Crystal, Symmetry, Method, N_5d(EF) of Hf in states/(eV·Hf atom), N_3d(EF) of Ti in states/(eV·Ti atom), N_5s(EF) of Sb in states/(eV·Sb atom), N_5p(EF) of Sb in states/(eV·Sb atom), N_4s(EF) of As in states/(eV·As atom), N_4p(EF) of As in states/(eV·As atom)
HfTiSbAs, P63mc, r2SCAN, 0.38, 0.76, 0.005, 0.040, 0.001, 0.024